PbHfS3 [R-3c, No. 167] / RPA@r2SCAN / formation energy per atom: -1.31 eV atom⁻¹
B5P2As2Sb [R3m, No. 160] / PET-OMAD-S (machine-learned potential) / formation energy per atom: -0.04 eV atom⁻¹